PET-OMat-S (machine-learned potential) predicts that Au₃Ga₂ [P3̄m1, no. 164] has a volume of 19.5 Å³/atom. r²SCAN predicts that CsNaMoCl₆ [P312, no. 149] ((0001) in-plane biaxial strain of -1.2%) has a lattice constant a of 6.748 Å, a lattice constant c of 7.720 Å, a density of 2.534 g/cm³, a mean distance to the nearest neighbour of 2.554 Å, a shortest distance from Na to its first shell of neighbours of 2.761 Å and a longest distance from Na to its first shell of neighbours of 2.761 Å.